Crystal & Space group & Case & Theory & Remark & Result \\
\hline
gas-phase dissociation GeHMe → GeMe + H & - & - & B2GP-PLYP-D3(BJ)//ωB97X-D3(BJ) & not checked against measurements & bond dissociation energy D_0 2.82 eV \\
α-quartz SiO$_{2}$ & No. 154 & substitutional N impurity at the O site complexed with a substitutional B impurity at the Si site (N$_{O}$–B$_{Si}$), charge -1, spin 1/2, about C1 symmetry, nucleus: O with 2 Si at 1.60 to 1.63 Å, 2.73 Å from the atom with the most spin, the lower in isotropic coupling's size of 2 such & HSE06 & - & isotropic ¹⁷O hyperfine constant A$_{iso}$ -3.83 MHz; uniaxial hyperfine constant b of the oxygen-17 nucleus (A∥ = a + 2b) -1.08 MHz; e²qQ/h for ¹⁷O -5.52 MHz; asymmetry parameter of the electric-field-gradient (EFG) tensor 0.22; site spin magnetisation (Voronoi-cell integration) 0.005 electrons; p-projected spin magnetization within the atom's PAW sphere 0.003 electrons \\
tetragonal WSi$_{2}$(110)/TiN(111) CSL heterointerface (N-terminated TiN) with interstitial O & - & lowest-energy interstitial site, 1 solute per 0.71 nm², 4:9 surface-cell coincidence, twist 0.2°, TiN strain 1.2% and 0.4% & r2SCAN & not checked against measurements; an idealized interface, with no sites tried inside the TiN & ΔE for moving the solute from an interstitial site in bulk WSi$_{2}$ to the segregation site (negative = downhill) -4.23 eV \\
4H-SiC (P63mc) doped with 7.6×10²⁰ cm⁻³ P (1.56% of the Si sublattice) & - & dopants: neutral and periodic, site: quasi-cubic, neighbors: 4 C, lattice: undoped r2SCAN, site symmetry: 3m, SOC: off & LAK on r2SCAN geometries & the same calculation in HSE06 missed its lab check; another form is close in energy, and other methods may prefer it & electron effective mass from the plasma frequency (undoped host, rigid bands, same n) 0.433 m0; unscreened plasma energy E$_{p}$ for an equal density of conduction electrons in the frozen band structure of the undoped crystal 1.55 eV \\
hfac* + CH$_{3}$CH$_{2}$OH* → Hhfac* + CH$_{3}$CH$_{2}$O* on Cu(111) & - & Hhfac: hexafluoroacetylacetone (enol), hfac: hexafluoroacetylacetonate & RPBE//rev-vdW-DF2 & not checked against measurements & reaction energy E$_{rxn}$, non-interacting separate adsorbates -0.18 eV \\
hexagonal LiIr & No. 187 & - & r2SCAN & not checked against measurements & open-sheet share of the Fermi surface area 100 % \\
InGaZnO$_{4}$ in the amorphous phase & - & Zn atom (neighbours O at 1.88, 1.99 and 2.05 Å; H at 1.66 Å; nearest metal In at 3.01 Å; 1.66 Å from the defect) at an O vacancy holding one H (charge +1; as H on metal; the missing O was bonded to 3 In and 1 Zn; nearest metals Zn at 1.8 Å, In at 2.1 Å, In at 2.4 Å, In at 2.5 Å and Ga at 3.6 Å) & r2SCAN & not checked against measurements; a learned potential made the glass; without the cell's charged background, about 0.2 eV higher per unit of positive charge; with the core hole its sign may differ & initial-state Zn 1s core-level binding energy shift relative to the Zn average in the defect-free film 0.78 eV; initial-state zinc 1s core-electron binding energy minus that of the same atom without the defect 0.74 eV \\
hexagonal SrNi$_{2}$Ge & No. 194 & - & r2SCAN & not checked against measurements & ballistic conductance per unit area across the (0001) plane 0.195 ×10¹⁵ S/m²; ballistic conductance per unit area across the (10-10) plane 0.877 ×10¹⁵ S/m²; ballistic conductance per unit area across the (11-20) plane 0.863 ×10¹⁵ S/m²; ballistic conductance per unit area across the (10-11) plane 0.833 ×10¹⁵ S/m²; direction-averaged specific Sharvin conductance 0.697 ×10¹⁵ S/m² \\
H abstraction from NH$_{3}$* by Me-amd* yielding NH$_{2}$* and HMe-amd* on the (0001) surface of ruthenium & - & HMe-amd: N,N'-dimethylacetamidine, Me-amd: N,N'-dimethylacetamidinate & harmonic transition-state theory on r2SCAN+rVV10//rev-vdW-DF2 & the same calculation in rev-vdW-DF2 missed its lab check on barriers & log10 of the site-normalized forward rate constant in s⁻¹ at unit coverages, 200 °C 3.7; log10 of the site-normalized forward rate constant in s⁻¹ at unit coverages, 300 °C 4.8; log10 of the site-normalized forward rate constant in s⁻¹ at unit coverages, 400 °C 5.7; log10 k$_{b}$ (s⁻¹ per site, unit coverages) at 300 °C 8.5 \\
isolated system of one neutral silicon atom and one neutral chromium atom & - & energy: CM frame, scattering: classical, potential: repulsive part, state: lowest found & scalar-relativistic PBE0 & not checked against measurements & diffusion cross section at 100 eV 3.03 Å²; diffusion cross section at 300 eV 1.80 Å²; diffusion cross section at 1000 eV 0.825 Å²; diffusion cross section at 3000 eV 0.371 Å² \\
gas-phase reaction Ir(Me-amd)(chd) + NH3 → Ir(NH2)(chd) + HMe-amd & - & Me-amd: N,N'-dimethylacetamidinato, chd: 1,3-cyclohexadiene & PBE0-D3(BJ) & not checked against measurements & 298 K reaction enthalpy 81.9 kJ/mol; entropy change of the reaction at 298 K and 1 bar 33 J/(mol K) \\
an adlayer of CH on Al-terminated γ-TiAl(110) & - & 1.37 nm² cell & rev-vdW-DF2 & not checked against measurements & E$_{form}$ per adsorbate (mean, 0.7 nm⁻², reference states CH$_{4}$(g), H$_{2}$(g)) 0.69 eV; E$_{form}$ per adsorbate (mean, 2.2 nm⁻², reference states CH$_{4}$(g), H$_{2}$(g)) 0.67 eV; E$_{form}$ per adsorbate (mean, 4.4 nm⁻², reference states CH$_{4}$(g), H$_{2}$(g)) 0.82 eV; E$_{form}$ per adsorbate (mean, 6.6 nm⁻², reference states CH$_{4}$(g), H$_{2}$(g)) 1.04 eV \\